Relaxed structures from a DFT study of Ga on As's site next to Si on As's site in GaAs (F-43m)

They can include metastable forms and reference structures, such as a clean host or a free molecule. Learned potentials proposed many of the starting structures, and made any amorphous part.

A periodic cell (As126Ga129Si, charge +1), relaxed in r2SCAN:
256
Lattice="-11.3357 11.3357 11.3357 11.3357 -11.3357 11.3357 11.3357 11.3357 -11.3357" pbc="T T T"
Ga 8.506 11.335 -8.507
As 7.102 7.1 -7.089
As 12.754 7.085 -7.082
As 9.924 9.92 -7.086
As 7.088 12.752 -7.086
Ga 5.693 5.694 -5.666
Ga 11.336 5.667 -5.668
Ga 8.513 8.507 -5.668
Ga 5.672 11.332 -5.673
Ga 11.334 11.331 -5.664
As 7.09 4.255 -4.252
As 7.087 9.92 -4.254
As 12.753 4.248 -4.25
As 4.259 7.094 -4.248
As 9.923 7.085 -4.249
As 15.578 7.09 -4.24
As 12.749 9.919 -4.241
As 4.257 12.745 -4.247
Ga 5.677 2.839 -2.831
Ga 2.842 5.687 -2.823
Ga 8.506 5.666 -2.837
Ga 14.166 5.665 -2.829
Ga 5.677 8.504 -2.834
Ga 11.332 8.499 -2.826
Ga 2.837 11.337 -2.83
Ga 8.505 11.332 -2.842
Ga 5.666 14.174 -2.836
As 1.42 1.424 -1.419
As 9.911 4.227 -1.429
As 15.586 4.249 -1.415
As 4.252 4.252 -1.418
As 1.415 7.093 -1.411
As 7.085 7.079 -1.418
As 12.747 7.082 -1.404
As 4.257 9.912 -1.409
As 9.92 9.932 -1.42
As 1.419 12.747 -1.411
As 7.093 12.751 -1.413
As 4.251 15.588 -1.417
Ga 2.836 2.837 0.001
Ga 8.5 2.813 -0.006
Ga 14.175 2.824 -0.003
Ga 11.341 5.628 -0.027
Ga 0.001 5.677 0.009
Ga 5.668 5.662 -0.001
Ga 17.002 5.663 0.004
Ga 2.829 8.503 0.006
Ga 8.519 8.494 -0.021
Ga -0.005 11.334 0.005
Ga 5.662 11.35 -0.005
Ga 2.83 14.175 -0.003
Ga 2.825 19.843 -0.013
Ga 14.09 8.502 0.087
As 4.242 1.406 1.414
As 9.921 1.405 1.416
As 15.595 1.41 1.41
As 1.414 4.249 1.416
As 7.068 4.216 1.404
As 12.752 4.239 1.419
As 18.423 4.246 1.414
As 9.887 7.026 1.403
As -1.42 7.089 1.422
As 4.243 7.076 1.412
As 15.581 7.084 1.427
As 1.415 9.92 1.421
As 7.093 9.891 1.423
As -1.419 12.754 1.417
As 4.253 12.752 1.426
As 1.415 15.59 1.414
As -1.412 18.423 1.411
As 1.414 21.254 1.412
Ga 11.421 8.381 2.684
Ga 8.434 11.437 2.737
Ga 5.662 -2.827 2.834
Ga 11.34 -2.83 2.835
Ga 17.013 -2.83 2.83
Ga 2.828 -0.005 2.834
Ga 8.5 -0.004 2.836
Ga 14.177 -0.006 2.829
Ga -0.001 2.832 2.833
Ga 5.656 2.813 2.835
Ga 11.338 2.817 2.833
Ga 17.008 2.828 2.825
Ga 8.476 5.61 2.828
Ga -2.834 5.665 2.833
Ga 2.828 5.66 2.836
Ga 14.18 5.652 2.827
Ga -0.003 8.503 2.837
Ga 5.649 8.483 2.837
Ga 2.828 11.334 2.84
Ga -0.004 14.172 2.832
Ga 5.66 14.189 2.821
Ga -2.827 17.009 2.831
Ga 2.831 17.008 2.827
Ga 0.002 19.837 2.829
As 15.592 -1.417 4.247
As 1.407 1.407 4.25
As 4.226 4.219 4.248
As -1.417 4.25 4.249
As 7.029 7.006 4.229
As -4.251 7.082 4.25
As 1.415 7.084 4.25
As -1.415 15.589 4.25
As 7.079 -4.241 4.255
As 12.759 -4.242 4.251
As 4.244 -1.418 4.254
As 9.916 -1.419 4.257
As 7.078 1.405 4.255
As 12.758 1.406 4.25
As 9.916 4.228 4.251
As 15.59 4.24 4.258
As 12.74 7.074 4.273
As -1.419 9.919 4.251
As 4.25 9.915 4.251
Ga 9.991 9.96 4.31
As -4.249 12.759 4.251
As 1.415 12.755 4.25
As 7.096 12.761 4.279
As 4.252 15.591 4.26
Ga 8.491 8.413 5.54
Ga 5.667 -5.656 5.675
Ga 11.343 -5.65 5.676
Ga 2.828 -2.83 5.674
Ga 8.492 -2.829 5.681
Ga 14.177 -2.829 5.669
Ga 5.659 -0.005 5.677
Ga 11.338 -0.004 5.672
Ga -2.831 2.833 5.665
Ga 2.817 2.813 5.675
Ga 8.497 2.816 5.671
Ga 14.171 2.822 5.668
Ga 5.627 5.617 5.677
Ga 11.327 5.638 5.676
Ga -0.001 5.666 5.666
Ga -2.837 8.499 5.668
Ga 2.83 8.496 5.668
Ga -5.662 11.341 5.671
Ga -0.001 11.333 5.665
Ga 5.67 11.318 5.673
Ga -2.832 14.172 5.666
Ga 2.834 14.166 5.668
As 7.137 9.896 7.03
As 7.082 -7.074 7.09
As 12.764 -7.057 7.097
As 9.915 -4.242 7.091
As 7.066 -1.419 7.105
As 12.757 -1.419 7.091
As -1.416 1.42 7.085
As 4.242 1.407 7.095
As 9.917 1.406 7.09
As -4.249 4.25 7.085
As 7.08 4.235 7.086
As 12.757 4.234 7.09
As 1.416 4.253 7.083
As -1.414 7.083 7.085
As 4.251 7.079 7.08
As 9.917 7.081 7.064
As 15.58 7.088 7.077
As -4.247 9.918 7.084
As 1.418 9.919 7.081
As -1.418 12.748 7.079
As -7.074 12.767 7.086
As 4.257 12.75 7.082
Ga 11.349 -8.471 8.514
Ga 8.499 -5.657 8.509
Ga 5.64 -2.832 8.532
Ga 11.334 -2.828 8.509
Ga 2.823 -0.002 8.524
Ga 8.494 -0.004 8.511
Ga 0.002 2.836 8.501
Ga 5.661 2.822 8.51
Ga 11.332 2.824 8.505
Ga -2.839 5.672 8.501
Ga 2.833 5.664 8.505
Ga 8.492 5.659 8.495
Ga 14.165 5.672 8.494
Ga -5.672 8.506 8.494
Ga 0.001 8.503 8.499
Ga 5.69 8.493 8.475
Ga 11.333 8.522 8.469
Ga -2.831 11.33 8.499
Ga 2.839 11.331 8.497
Ga 8.526 11.333 8.469
Ga 0.005 14.156 8.492
Ga 5.672 14.168 8.5
As 9.917 -7.069 9.927
As 7.076 -4.245 9.93
As 9.915 -1.417 9.925
As 1.405 1.426 9.923
As 7.077 1.409 9.926
As 9.92 4.247 9.914
As -1.409 4.258 9.921
As 4.252 4.251 9.92
As -4.252 7.089 9.917
As 1.421 7.09 9.914
As 7.092 7.086 9.911
As 12.745 7.092 9.899
As -7.088 9.919 9.911
As -1.414 9.917 9.917
As 4.27 9.917 9.898
As 9.923 9.921 9.908
As -4.251 12.742 9.913
As 1.421 12.747 9.915
As 7.097 12.745 9.898
As 4.206 -1.426 9.968
Ga 8.506 -8.506 11.326
Ga 8.496 -2.829 11.345
Ga 2.837 2.828 11.34
Ga 8.494 2.832 11.336
Ga -2.853 2.861 11.329
Ga -5.677 5.682 11.33
Ga 0.006 5.679 11.338
Ga 5.67 5.667 11.332
Ga 11.333 5.674 11.324
Ga -2.834 8.507 11.334
Ga 2.847 8.501 11.325
Ga 8.509 8.504 11.327
Ga -5.671 11.335 11.332
Ga 0.004 11.329 11.333
Ga 5.681 11.332 11.322
Ga 0.03 -0.031 11.353
Ga 5.649 0.002 11.35
As 9.92 -9.919 12.748
As -1.382 1.442 12.745
As 1.428 4.268 12.747
As 7.093 4.259 12.75
As -7.091 7.092 12.75
As 4.261 7.093 12.747
As 1.426 9.917 12.745
As 7.092 9.92 12.746
As 7.077 -1.416 12.758
Si 1.373 -1.35 12.81
As 4.253 1.427 12.771
As -4.251 4.268 12.76
As -1.416 7.093 12.752
As -4.254 9.918 12.751
Ga 5.659 -2.83 14.181
Ga 2.807 -0.007 14.159
Ga 8.495 0.001 14.171
Ga 5.673 2.845 14.168
Ga 0.028 2.863 14.188
Ga -2.83 5.686 14.178
Ga 2.845 5.68 14.169
As 4.256 -1.395 15.589
As 1.507 1.51 15.598
As -1.41 4.271 15.59
As 4.287 4.292 15.584
Ga 0.05 0.109 16.929
Ga 5.667 -5.665 17.002
Ga 2.834 -2.807 16.995
Ga -2.809 2.86 17.021
Ga 2.886 2.905 17.021
As 1.411 -1.384 18.397
As -1.386 1.446 18.426
Ga 2.837 0.017 19.829
Ga 0.002 0.004 22.663

A periodic cell (As126Ga129Si, charge +1), relaxed in HSE06:
256
Lattice="-11.3671 11.3671 11.3671 11.3671 -11.3671 11.3671 11.3671 11.3671 -11.3671" pbc="T T T"
Ga 11.368 8.526 -8.528
Ga 8.527 11.368 -8.528
As 7.121 7.121 -7.109
As 12.788 7.106 -7.102
As 9.949 9.948 -7.106
As 7.105 12.788 -7.105
Ga 5.709 5.712 -5.681
Ga 8.535 8.532 -5.684
Ga 14.204 8.527 -5.679
Ga 11.363 11.361 -5.679
As 7.109 4.268 -4.263
As 12.789 4.26 -4.262
As 4.27 7.114 -4.26
As 9.95 7.104 -4.264
As 15.623 7.108 -4.254
As 7.103 9.949 -4.268
As 4.266 12.784 -4.26
Ga 8.521 11.369 -2.855
Ga 5.694 2.848 -2.836
Ga 2.85 5.703 -2.829
Ga 8.53 5.683 -2.847
Ga 14.206 5.68 -2.838
Ga 5.691 8.529 -2.844
Ga 11.37 8.518 -2.841
Ga 2.84 11.371 -2.841
Ga 5.679 14.214 -2.843
As 1.424 1.428 -1.418
As 9.937 4.24 -1.434
As 4.264 4.265 -1.42
As 15.631 4.26 -1.421
As 1.416 7.113 -1.416
As 7.104 7.1 -1.421
As 12.787 7.102 -1.41
As 4.26 9.939 -1.42
As 9.945 9.959 -1.44
As 1.421 12.784 -1.415
As 7.109 12.791 -1.419
As 4.26 15.634 -1.422
Ga 0.002 0.004 -0.003
Ga 5.683 -0.002 0.001
Ga 2.844 2.846 0.005
Ga 8.525 2.82 -0.005
Ga 14.215 2.834 -0.003
Ga 11.375 5.643 -0.032
Ga -0.001 5.692 0.008
Ga 5.684 5.678 0.001
Ga 17.049 5.679 0.004
Ga 2.831 8.528 0.005
Ga 8.557 8.516 -0.037
Ga 11.396 11.321 -0.001
Ga 5.664 11.383 -0.018
Ga 2.836 14.216 -0.004
Ga 2.833 19.897 -0.01
Ga 14.143 8.531 0.078
As 7.103 -1.421 1.422
As 4.255 1.411 1.419
As 9.947 1.411 1.421
As 15.636 1.415 1.414
As 7.088 4.229 1.408
As 1.415 4.261 1.421
As 12.788 4.253 1.424
As 18.473 4.257 1.417
As 9.907 7.045 1.408
As -1.426 7.108 1.425
As 4.249 7.095 1.413
As 15.627 7.103 1.428
As 1.415 9.948 1.424
As 7.094 9.896 1.411
As 4.26 12.789 1.427
As 1.418 15.634 1.417
As -1.417 18.475 1.416
As 1.417 21.313 1.417
Ga 11.573 8.331 2.593
Ga 8.3 11.614 2.596
Ga 5.676 -2.835 2.841
Ga 11.369 -2.837 2.844
Ga 17.057 -2.837 2.839
Ga 2.835 -0.005 2.843
Ga 8.524 -0.004 2.845
Ga 14.214 -0.004 2.837
Ga -0.004 2.839 2.843
Ga 5.671 2.82 2.845
Ga 11.37 2.825 2.841
Ga 17.054 2.837 2.835
Ga 8.502 5.617 2.841
Ga -2.843 5.68 2.841
Ga 2.831 5.675 2.846
Ga 14.227 5.664 2.836
Ga -0.006 8.526 2.845
Ga 2.828 11.37 2.843
Ga -0.005 14.213 2.838
Ga 5.664 14.237 2.829
Ga -2.836 17.057 2.839
Ga 2.836 17.057 2.836
Ga 5.642 8.503 2.857
As 7.024 7.007 4.23
As 7.097 -4.252 4.266
As 12.793 -4.252 4.264
As 4.256 -1.421 4.266
As 9.943 -1.422 4.269
As 15.633 -1.42 4.259
As 1.409 1.41 4.262
As 7.097 1.409 4.267
As 12.792 1.412 4.263
As 4.232 4.228 4.259
As 9.942 4.237 4.266
As -1.423 4.262 4.261
As 15.633 4.253 4.272
As -4.262 7.102 4.262
As 1.415 7.102 4.262
As 12.778 7.088 4.302
As -1.425 9.946 4.263
As 4.246 9.943 4.264
As -4.26 12.795 4.263
As 1.415 12.792 4.262
As 7.1 12.805 4.314
As -1.42 15.633 4.261
As 4.257 15.638 4.274
Ga 10.089 9.903 4.527
Ga 8.444 8.389 5.597
Ga 5.683 -5.672 5.69
Ga 11.377 -5.66 5.696
Ga 8.516 -2.835 5.695
Ga 14.215 -2.835 5.686
Ga 5.673 -0.005 5.693
Ga 11.368 -0.002 5.687
Ga 17.05 0 5.679
Ga -2.842 2.842 5.681
Ga 2.821 2.819 5.692
Ga 8.517 2.823 5.69
Ga 14.208 2.832 5.685
Ga 5.631 5.624 5.7
Ga 11.349 5.648 5.699
Ga -5.682 5.687 5.684
Ga -0.005 5.681 5.683
Ga -2.844 8.523 5.683
Ga 2.829 8.515 5.689
Ga 5.667 11.333 5.697
Ga -5.673 11.374 5.69
Ga -0.004 11.365 5.681
Ga -2.839 14.212 5.682
Ga 2.838 14.204 5.684
Ga 0.001 17.049 5.682
As 7.103 -7.096 7.109
As 12.799 -7.077 7.117
As 9.941 -4.253 7.111
As 1.419 -1.421 7.112
As 7.088 -1.422 7.121
As 12.79 -1.421 7.109
As -1.422 1.424 7.103
As 4.252 1.412 7.115
As 9.944 1.412 7.11
As 7.097 4.247 7.108
As 12.79 4.249 7.111
As -4.263 4.262 7.105
As 1.416 4.264 7.103
As -1.421 7.104 7.104
As 4.257 7.097 7.104
As 9.938 7.098 7.094
As -4.259 9.945 7.106
As 1.418 9.947 7.103
As 7.138 9.922 7.067
As -7.09 12.803 7.108
As -1.423 12.784 7.1
As 4.266 12.786 7.103
Ga 11.384 -8.495 8.543
Ga 8.522 -5.672 8.533
Ga 11.364 -2.834 8.531
Ga 2.832 -0.002 8.546
Ga 8.518 -0.003 8.532
Ga 0.001 2.844 8.523
Ga 5.675 2.83 8.534
Ga 11.364 2.833 8.529
Ga -2.848 5.689 8.524
Ga 2.836 5.678 8.531
Ga 8.512 5.67 8.529
Ga 14.205 5.688 8.52
Ga -5.685 8.528 8.521
Ga -0.002 8.526 8.524
Ga 5.692 8.512 8.514
Ga 11.363 8.545 8.504
Ga -8.51 11.386 8.532
Ga -2.839 11.362 8.524
Ga 2.843 11.363 8.523
Ga 8.547 11.36 8.503
Ga 0.005 14.197 8.516
Ga 5.688 14.207 8.525
Ga 5.659 -2.837 8.551
As 1.406 1.431 9.949
As -1.414 4.274 9.943
As 4.26 4.261 9.949
As 9.946 4.258 9.945
As -4.265 7.108 9.945
As 1.421 7.11 9.943
As 7.107 7.104 9.944
As 12.78 7.112 9.928
As -7.102 9.946 9.945
As -1.42 9.946 9.946
As 4.274 9.945 9.933
As 9.95 9.948 9.94
As -4.263 12.779 9.943
As 1.423 12.784 9.945
As 7.116 12.779 9.926
As 9.943 -7.091 9.954
As 7.095 -4.258 9.955
As 4.225 -1.43 9.987
As 9.941 -1.42 9.952
As 7.098 1.414 9.952
Ga 8.529 -8.53 11.36
Ga 8.519 -2.838 11.374
Ga 5.669 0.002 11.377
Ga 11.36 0.001 11.37
Ga 2.844 2.834 11.371
Ga 8.519 2.84 11.368
Ga -2.86 2.878 11.354
Ga -5.695 5.697 11.362
Ga 0.003 5.697 11.369
Ga 5.682 5.681 11.367
Ga 11.364 5.689 11.357
Ga -2.844 8.53 11.366
Ga 2.849 8.525 11.361
Ga 8.528 8.526 11.363
Ga 0.003 11.362 11.365
Ga 5.693 11.364 11.356
As 9.946 -9.947 12.784
As 7.097 -1.42 12.792
Si 1.397 -1.335 12.83
As 4.272 1.434 12.801
As 9.943 1.422 12.789
As -1.369 1.458 12.767
As -4.267 4.281 12.793
As 1.431 4.28 12.78
As 7.112 4.272 12.786
As -7.113 7.112 12.785
As -1.421 7.114 12.788
As 4.269 7.112 12.784
As 1.426 9.945 12.784
As 7.109 9.948 12.782
Ga 5.68 -2.84 14.218
Ga 2.841 -0.008 14.198
Ga 8.519 0.001 14.21
Ga 0.029 2.889 14.237
Ga 5.693 2.854 14.208
Ga -2.844 5.706 14.213
Ga 2.85 5.697 14.21
As 4.276 -1.401 15.634
As 1.535 1.533 15.62
As -1.415 4.293 15.633
As 4.302 4.307 15.626
Ga 2.858 -2.814 17.048
Ga 0.133 0.163 17.016
Ga -2.803 2.879 17.073
Ga 2.904 2.92 17.075
As 4.258 -4.26 18.467
As 1.43 -1.393 18.463
As -1.392 1.446 18.478

A periodic cell (As126Ga129Si, charge +1, net moment 2 μB), relaxed in HSE06:
256
Lattice="-11.3671 11.3671 11.3671 11.3671 -11.3671 11.3671 11.3671 11.3671 -11.3671" pbc="T T T"
Ga 11.368 8.526 -8.523
Ga 8.527 11.367 -8.524
As 7.11 7.109 -7.107
As 12.788 7.105 -7.101
As 9.948 9.948 -7.103
As 7.106 12.787 -7.105
Ga 5.692 5.694 -5.681
Ga 8.528 8.527 -5.684
As 7.106 4.264 -4.265
As 4.264 7.108 -4.263
As 9.948 7.104 -4.265
As 15.625 7.106 -4.256
As 7.101 9.947 -4.27
As 4.263 12.784 -4.264
Ga 8.52 11.369 -2.855
Ga 5.691 2.847 -2.837
Ga 17.051 2.842 -2.843
Ga 2.847 5.697 -2.832
Ga 8.527 5.684 -2.848
Ga 14.205 5.682 -2.84
Ga 5.687 8.528 -2.846
Ga 11.365 8.523 -2.84
Ga 5.678 14.214 -2.85
As 1.423 1.423 -1.417
As 4.264 4.265 -1.42
As 9.938 4.252 -1.428
As 15.63 4.262 -1.421
As 1.418 7.11 -1.417
As 7.105 7.102 -1.425
As 12.788 7.106 -1.417
As 4.255 9.942 -1.43
As 9.944 9.962 -1.438
As 1.42 12.783 -1.418
As 7.103 12.794 -1.43
As 4.261 15.632 -1.422
As 1.423 18.469 -1.419
Ga 0.002 0.004 0.007
Ga 5.689 0.002 0.005
Ga 2.846 2.848 0.006
Ga 8.526 2.832 -0.001
Ga 14.212 2.838 -0.004
Ga 0.002 5.688 0.004
Ga 5.686 5.685 0
Ga 11.375 5.664 -0.025
Ga 17.048 5.682 0.003
Ga 2.838 8.529 0.002
Ga 8.535 8.536 -0.031
Ga 11.383 11.345 0.002
Ga 5.663 11.384 -0.026
Ga 2.835 14.215 -0.005
Ga -0.002 17.051 0.003
Ga 14.143 8.54 0.066
As 1.42 -1.42 1.423
As 7.105 -1.423 1.423
As 18.473 -1.42 1.421
As -1.42 1.422 1.423
As 4.259 1.416 1.421
As 9.947 1.414 1.419
As 15.631 1.419 1.418
As 7.096 4.247 1.415
As 1.419 4.263 1.422
As 12.787 4.26 1.422
As 4.26 7.102 1.418
As 9.909 7.078 1.419
As 15.625 7.106 1.42
As 1.418 9.947 1.421
As 7.084 9.934 1.389
As -1.422 12.786 1.423
As 4.258 12.79 1.419
As 1.42 15.63 1.422
As -1.418 18.473 1.422
Ga 11.607 8.344 2.601
Ga 8.452 11.473 2.697
Ga 5.68 -2.837 2.844
Ga 11.366 -2.84 2.842
Ga 17.052 -2.841 2.842
Ga 2.84 -0.001 2.846
Ga 8.525 -0.003 2.844
Ga 14.211 -0.004 2.838
Ga 0 2.842 2.845
Ga 5.679 2.831 2.844
Ga 11.372 2.828 2.837
Ga 17.056 2.836 2.837
Ga 8.515 5.64 2.85
Ga -2.841 5.682 2.841
Ga 2.839 5.684 2.843
Ga 14.233 5.664 2.834
Ga -0.003 8.526 2.841
Ga 5.668 8.53 2.839
Ga 2.834 11.371 2.839
Ga -0.004 14.209 2.841
Ga 5.668 14.23 2.824
Ga -2.839 17.053 2.843
Ga 2.837 17.055 2.84
As 7.08 7.073 4.242
As 7.1 -4.257 4.266
As 12.789 -4.258 4.262
As 4.259 -1.422 4.266
As 9.943 -1.423 4.266
As 15.629 -1.422 4.26
As 1.418 1.419 4.264
As 7.1 1.412 4.265
As 12.789 1.414 4.262
As 9.944 4.237 4.264
As -1.421 4.264 4.261
As 4.254 4.251 4.259
As 15.637 4.252 4.27
As -4.261 7.104 4.26
As 1.419 7.106 4.259
As 12.789 7.078 4.3
As -1.422 9.948 4.26
As 4.256 9.947 4.26
As -4.26 12.792 4.262
As 1.419 12.789 4.262
As 7.102 12.799 4.265
As -1.42 15.631 4.262
As 4.259 15.635 4.268
Ga 9.836 10.123 4.373
Ga 5.681 -5.677 5.687
Ga 11.367 -5.669 5.687
Ga 2.838 -2.84 5.688
Ga 8.517 -2.838 5.692
Ga 14.21 -2.839 5.683
Ga 0.001 -0.002 5.688
Ga 5.677 -0.004 5.69
Ga 11.365 -0.003 5.683
Ga 17.049 -0.002 5.678
Ga -2.84 2.842 5.681
Ga 2.836 2.834 5.691
Ga 8.519 2.824 5.69
Ga 14.209 2.832 5.682
Ga 11.359 5.64 5.693
Ga -5.678 5.684 5.681
Ga -0.001 5.686 5.68
Ga 5.661 5.658 5.697
Ga 8.478 8.404 5.73
Ga -2.842 8.527 5.68
Ga 2.835 8.524 5.683
Ga -5.671 11.369 5.689
Ga -0.002 11.367 5.681
Ga 5.676 11.363 5.674
Ga -2.839 14.21 5.682
Ga 2.84 14.207 5.682
Ga 0 17.049 5.683
As 7.103 -7.102 7.106
As 12.79 -7.087 7.111
As 9.942 -4.257 7.108
As 1.42 -1.42 7.11
As 7.092 -1.423 7.117
As 12.785 -1.423 7.103
As -1.421 1.425 7.101
As 4.258 1.415 7.11
As 9.944 1.412 7.109
As 12.793 4.247 7.113
As -4.261 4.264 7.102
As 1.42 4.269 7.099
As 7.102 4.253 7.106
As -7.101 7.102 7.104
As -1.419 7.109 7.099
As 4.259 7.104 7.102
As 9.966 7.073 7.128
As -4.256 9.947 7.107
As 1.42 9.947 7.103
As 7.118 9.949 7.09
As -7.096 12.794 7.105
As -1.421 12.787 7.103
As 4.267 12.787 7.102
As 1.422 15.628 7.104
Ga 11.385 -8.504 8.541
Ga 8.521 -5.677 8.527
Ga 5.664 -2.839 8.545
Ga 11.364 -2.837 8.529
Ga 2.835 0 8.541
Ga 8.518 -0.004 8.531
Ga 14.203 0.002 8.52
Ga 0.002 2.847 8.519
Ga 5.676 2.833 8.532
Ga 11.364 2.831 8.529
Ga -2.845 5.694 8.516
Ga 2.838 5.679 8.53
Ga 8.511 5.658 8.547
Ga 14.209 5.685 8.523
Ga -5.68 8.528 8.522
Ga -0.001 8.526 8.524
Ga 5.68 8.51 8.528
Ga 11.369 8.53 8.54
Ga -8.499 11.384 8.546
Ga -2.837 11.365 8.527
Ga 2.843 11.366 8.521
Ga 8.534 11.363 8.533
Ga 0.005 14.203 8.52
As 9.94 -7.099 9.949
As 9.942 -1.422 9.949
As 1.408 1.431 9.941
As -1.417 4.279 9.932
As 4.261 4.261 9.948
As -4.263 7.108 9.944
As 1.422 7.107 9.944
As 7.107 7.104 9.949
As -1.418 9.945 9.946
As 4.268 9.949 9.941
As -4.262 12.784 9.945
As 1.423 12.786 9.944
As 7.107 12.787 9.942
As 7.098 -4.261 9.951
As 4.232 -1.43 9.977
As 7.098 1.415 9.951
As 9.95 4.251 9.955
As -7.096 9.942 9.953
As 9.949 9.947 9.953
Ga -2.863 2.881 11.34
Ga 8.527 -8.527 11.368
Ga 8.52 -2.84 11.37
Ga 5.667 0 11.374
Ga 11.362 -0.001 11.368
Ga 2.841 2.832 11.368
Ga 8.517 2.834 11.373
Ga -5.694 5.697 11.361
Ga 0 5.689 11.367
Ga 5.679 5.679 11.371
Ga -8.528 8.529 11.37
Ga -2.842 8.528 11.366
Ga 2.844 8.522 11.364
Ga 8.526 8.524 11.374
Ga 0.003 11.363 11.364
Ga 5.688 11.366 11.366
As -1.405 1.47 12.736
As 7.105 -7.106 12.787
As 9.943 -4.262 12.788
As 7.099 -1.42 12.788
Si 1.401 -1.329 12.807
As 4.267 1.431 12.8
As -4.269 4.28 12.785
As 1.425 4.269 12.783
As 7.11 4.269 12.788
As -7.108 7.11 12.79
As -1.421 7.109 12.786
As 4.265 7.107 12.787
As 1.423 9.945 12.785
Ga 5.682 -2.844 14.211
Ga 2.84 -0.022 14.193
Ga 8.52 -0.002 14.208
Ga 5.689 2.847 14.207
Ga -0.002 2.862 14.21
Ga -2.846 5.698 14.209
Ga 2.841 5.689 14.208
As 4.279 -1.405 15.632
As 1.472 1.47 15.614
As -1.42 4.279 15.628
As 4.276 4.279 15.625
Ga 2.873 -2.831 17.04
Ga -2.836 2.863 17.044
Ga 0.145 0.106 17.124
Ga 2.868 2.881 17.072
As 1.452 -1.433 18.491
As -1.424 1.432 18.474
